Simulation summary

| Formula | Symmetry | experiment | Method | Remark | Result |
|---|---|---|---|---|---|
| CsCl-type TlBr | Pm-3m | zone-centre TO phonon = 43 cm⁻¹ (table mostly at 300 K) | PET-OMAD, harmonic, on a structure that the potential relaxed and DFT didn't | without LO-TO splitting | highest phonon wavenumber at q = 0 (without LO–TO splitting) 39 cm-1 |
| orthorhombic germanium monosulfide | - | band gap = 1.65 eV (orthorhombic, direct) | hybrid DFT (HSE06) | - | calculated bandgap 1.70 eV |